{"formula": "GaAl4P5 (100) surface", "sg": "I-4m2", "case": "3.9 Å film", "xc": "HSE06", "calculated minimum vertical band gap [eV]": 3.169}
{"formula": "NbWS2Te2", "case": "Ta substituting for Nb in a sheet, 16.7% Ta", "xc": "r2SCAN", "density of electronic states g(E) within roughly 0.4 eV on either side of the Fermi level [states/eV per atom]": 0.566}
{"formula": "WMoSi4", "sg": "C2/m", "case": "v(W)⁰ defect, 36-atom cell", "xc": "PBEsol", "average outward movement of the atoms coordinating the defect site [Å]": -0.048, "displacement d_max of the most displaced host atom [Å]": 0.083}
{"formula": "AgAu4CuSn6", "sg": "R3", "xc": "PET-OMAD-S (machine-learned potential)", "G_Hill [GPa]": 23.05, "polycrystalline Young's modulus (Hill) [GPa]": 63.25, "maximum phonon frequency at Γ (simulation cell) [1/cm]": 195.1, "Poisson's ratio (Voigt–Reuss–Hill average)": 0.372, "speed of sound (longitudinal, polycrystalline) [km s⁻¹]": 3.264, "polycrystalline transverse sound velocity [km s⁻¹]": 1.474}
{"formula": "MnCoSn", "sg": "P63/mmc", "case": "(11-20) surface, 8.6 Å film", "xc": "PBEsol", "WF [eV]": 4.6}
{"formula": "EuGe2-type CaSi2", "sg": "P-3m1", "case": "(11-20) surface, 5.8 Å film", "xc": "PBE", "surface energy [J/m2]": 0.8}
{"formula": "Sn2Si3Ge5", "sg": "Cm", "case": "Ge(Si)⁰ defect (site 2 of 3), 30-atom cell", "xc": "HSE06", "calculated width of the largest electronic gap close to E_F [eV]": 0.956, "calculated E_LUMO − E_HOMO [eV]": 0.956}
{"formula": "Hf2Zr2N3", "sg": "R3m", "case": "neutral Hf vacancy (3-fold site), under -0.8% of biaxial strain in the (0001) plane (on the ordered crystal's own axes), 28-atom cell", "xc": "r2SCAN", "remark": "doubtful", "density of electronic states g(E) within roughly 0.4 eV on either side of the Fermi level [states/eV per atom]": 0.407}